{"formula": "C5Hf4Zr", "sg": "I4/mmm", "case": "neutral Hf vacancy defect (Vac_Hf) (site 2 of 2), 50-atom cell", "xc": "DFT-r2SCAN", "density of states within about 0.4 eV of the Fermi energy [states/eV per atom]": 0.212}
{"formula": "Fe2Hf2In2IrRh", "sg": "P-4m2", "xc": "DFT-HSE06", "average volume per atom [Å3/atom]": 15.9}
{"formula": "In2S3 (indium sulfide)", "sg": "Cmc21", "case": "two-dimensional crystal, 2 layers", "xc": "r²SCAN+D3(BJ)-ATM", "calculated E_g^dir [eV]": 2.119, "experimental value": "bulk In2S3 (β, tetragonal, spinel type, I41/amd): smallest direct gap = 2.03 eV"}
{"formula": "InRh2Sn", "sg": "I4/mmm", "xc": "WC", "bulk modulus B_0 [GPa]": 161}
{"formula": "Al4GaPt (110) surface", "sg": "I41/amd", "case": "8.4 Å film", "xc": "DFT-PBEsol", "E_vac − E_F [eV]": 4.58}
{"formula": "Li2Tl", "sg": "Cmcm", "case": "Pb substituting for Tl, 1 in 12", "xc": "SOGGA", "substitution energy E_sub [eV]": -0.23}
{"formula": "Fe13CoIr2", "sg": "P4/mmm", "xc": "DFT-PBEsol", "Poisson's ratio (Voigt–Reuss–Hill average)": 0.295, "isotropic aggregate V_P [km s⁻¹]": 5.640, "aggregate shear-wave velocity V_S [km s⁻¹]": 3.040, "Debye temperature derived from elastic moduli [K]": 446.7}
{"formula": "D019 Ir3W (10-10) surface", "case": "9.5 Å film", "xc": "DFT-r2SCAN", "E_vac − E_F [eV]": 5.09}
{"formula": "SrPdCuGe2", "sg": "I-4m2", "xc": "r²SCAN+SOC", "density of states within about 0.4 eV of the Fermi energy [states/eV per atom]": 0.430}
{"formula": "As2Cd2CsRb", "sg": "P4mm", "xc": "DFT-PBEsol", "single-crystal elastic constant C44 [GPa]": 9.47, "Poisson's ratio (Voigt–Reuss–Hill average)": 0.237, "isotropic aggregate V_P [km s⁻¹]": 2.695, "aggregate shear-wave velocity V_S [km s⁻¹]": 1.583, "Debye temperature derived from elastic moduli [K]": 168.6}
{"formula": "NbFeIrAl", "sg": "F-43m", "case": "(110) surface, 4.3 Å film", "xc": "DFT-r2SCAN", "net magnetic moment μ [Bohr magnetons per atom]": 0.34}
{"formula": "Ag2Al2Cu3", "sg": "R3m", "case": "neutral Ag on the Al site (Ag_Al) (next to 6 Al and 6 Cu), 28-atom cell", "xc": "DFT-PBEsol", "density of states within about 0.4 eV of the Fermi energy [states/eV per atom]": 0.298}
{"formula": "Br2CdI2Pb", "sg": "C2/m", "case": "neutral Pb vacancy defect (Vac_Pb), 36-atom cell", "xc": "r²SCAN+D3(BJ)", "average outward breathing displacement of the defect's nearest neighbours [Å]": -0.015, "maximum host-atom displacement Δr_max [Å]": 0.212}
{"formula": "HfSeTe", "sg": "Cm", "case": "two-dimensional crystal, 1 layer", "xc": "r²SCAN+D3(BJ)", "mean nearest-neighbour distance [Å]": 2.732, "thickness between the outermost atoms [Å]": 3.700, "a-axis length [Å]": 3.874, "b-axis length [Å]": 20.07}
{"formula": "Lu2O7Ru2", "sg": "Fd-3m", "case": "Pb atom occupying a Ru lattice site (Pb_Ru), 1 in 8", "xc": "DFT-PBEsol", "remark": "doubtful", "substitution energy E_sub [eV]": 0.65}
{"formula": "Ni13Ti3", "sg": "P-6m2", "xc": "BEEF-vdW", "remark": "doubtful: it includes the strain energy of another functional's geometry", "formation enthalpy [eV atom⁻¹]": -0.30}
{"formula": "I5K3Na2", "sg": "Immm", "case": "Te atom occupying an I lattice site (Te_I) (next to 4 K and 2 Na), 1 in 15", "xc": "MACE-MPA-0 (machine-learned potential)", "substitution energy E_sub [eV]": 2.07}
{"formula": "Pd7WAl16", "sg": "Fmmm", "case": "close pair", "xc": "DFT-PBEsol", "remark": "doubtful", "pair interaction energy (negative = attractive) [eV]": -0.520}
{"formula": "Nb5TaW2 (100) surface", "sg": "I4/mmm", "case": "4.6 Å film", "xc": "DFT-HSE06", "calculated bandgap [eV]": 0.00}
{"formula": "Cs2ZnF5", "sg": "P4/mmm", "case": "neutral Cs vacancy, 32-atom cell", "xc": "DFT-PBEsol", "remark": "doubtful: the average over energy may be far from the value at the Fermi level itself, and can even change the other way", "density of states within about 0.4 eV of the Fermi energy [states/eV per atom]": 0.734}
{"formula": "Ga2Ni2Sr (101) surface", "sg": "I4/mmm", "case": "11.5 Å film", "xc": "DFT-r2SCAN", "γ_surf [J/m^2]": 1.01}
{"formula": "NbPtAg4", "sg": "P2/m", "xc": "DFT-r2SCAN", "bulk modulus B_0 [GPa]": 145}
{"formula": "Nb2S5Se3W2", "sg": "P1", "case": "Br atom occupying a Se lattice site (Br_Se) (site 1 of 3), 1 in 6", "xc": "DFT-r2SCAN", "remark": "doubtful: it includes the strain energy of another functional's geometry", "substitution energy E_sub [eV]": 0.89}
{"formula": "Al3Cu2Ni2 (11-20) surface", "sg": "R3m", "case": "5.4 Å film", "xc": "DFT-HSE06", "E_vac − E_F [eV]": 4.29}
{"formula": "RbIrPoO6", "sg": "P312", "case": "(11-20) surface, 5.5 Å film", "xc": "DFT-HSE06", "remark": "doubtful: the cell may not be fully relaxed", "CBM depth below vacuum [eV]": 5.20}
{"formula": "CdMgSSe (010) surface", "sg": "Pmc21", "case": "14.4 Å film", "xc": "DFT-HSE06", "calculated E_g^dir [eV]": 2.742}
{"formula": "L21 AlCo2Mn", "xc": "PBEsol+DMFT", "largest paramagnetic-state d-shell local moment at long times [μ_B]": 3.189, "largest instantaneous d-shell magnetic moment [μ_B]": 3.423}
{"formula": "NTaW", "sg": "P4/nmm", "xc": "WC", "density of states within about 0.4 eV of the Fermi energy [states/eV per atom]": 0.262}
{"formula": "CrF6MgRb", "sg": "P312", "xc": "DFT-HSE06", "a-axis length [Å]": 5.254, "cell parameter along the c axis [Å]": 6.134}
{"formula": "SnTa2W", "sg": "Ama2", "xc": "vdW-DF-cx", "remark": "doubtful: it includes the strain energy of another functional's geometry", "alloy formation enthalpy from the Pm-3n parent compounds W3Sn and Ta3Sn [meV atom⁻¹]": -78.36}
{"formula": "Al3V5 (100) surface", "sg": "I4/mmm", "case": "5.5 Å film", "xc": "DFT-HSE06", "calculated bandgap [eV]": 0.00}
{"formula": "Al2As3In (100) surface", "sg": "Pmn21", "case": "4.1 Å film", "xc": "MS0", "remark": "doubtful: it includes the strain energy of another functional's geometry", "γ_surf [J/m^2]": 0.61}